DFT results

Compound; Space group; System; Functional; a-axis lattice constant [Å]; Unit cell dimension c [Å]; Crystal density [g/cc]; Mean nearest-neighbour (NN) spacing [Å]; Shortest bond length from Sc to its first coordination sphere [Å]; Longest Sc bond length in the first coordination shell [Å]
ScInGa2O6; R3; +1.6% biaxial strain in the (0001) plane; DFT-PBEsol; 5.304; 13.59; 5.946; 1.985; 2.085; 2.181